Computed values

| crystal | case | functional | remark | ΔE_B(Al 2p3/2) relative to the substrate line [eV] | initial-state part of BE(Al 2p3/2) − BE(substrate Al 2p3/2) [eV] | final-state contribution to the Al 2p3/2 core-level shift relative to the substrate peak [eV] |
|---|---|---|---|---|---|---|
| pristine (0001) facet of α-phase Al2O3 | surface Al atom (bonded to 3 O, and to F of the adsorbate; 0.2 Å above the adsorbate-free surface's top heavy atom) beside intact adsorbed CF3COOH, adsorbed at an areal density of 0.73/nm² | r²SCAN ΔSCF on r²SCAN+rVV10 geometries | its lab check passed, but had no case like this; at best metastable, as a reacted form is lower; a bond of the surface opens | 0.27 | -0.22 | 0.49 |